## Pb-substituted R3m InGaZnO4 (Ga-site fraction 6.25%, dopant density 7.7×10²⁰ cm⁻³), ordered uncharged dopants in a crystal with separate gallium and zinc layers, r2SCAN-optimized lattice of the undoped material, spin-orbit effects ignored
LAK on r²SCAN geometries results
remark: not checked against measurements
calculated average energy of the spin-majority Pb s gap state, referenced to the valence-band maximum: 1.36 eV
calculated bottom of the majority-spin Pb s level in the gap above the valence band edge: 1.13 eV
calculated top of the majority-spin-channel Pb s defect band in the gap, referenced to the VBM: 1.41 eV
filling of the majority-spin lead s level in the gap: 100 %
Pb projection of the majority-spin Pb s-like in-gap band: 33 %